First-principles data

orthorhombic Sr$_2$Si, neutral $\mathrm{H_{i}}$ defect, 24-atom supercell, Sr-rich conditions by r²SCAN → defect formation energy 0.34 eV
HfTa2V3C6 in P4mm, neutral Ta vacancy (site 1 of 2), 48-atom cell, from the pure elements by GGA-PBEsol → defect formation energy 5.08 eV
Ta2WVS8 in P3m1, neutral S vacancy (site 1 of 8), 36-atom cell, from the pure elements by rVV10 → defect formation energy 2.96 eV
Li2MnF5 in C2/c, neutral Li interstitial, 32-atom cell, from the pure elements by AM05 (remark: doubtful: it includes the strain energy of another functional's geometry) → defect formation energy -2.45 eV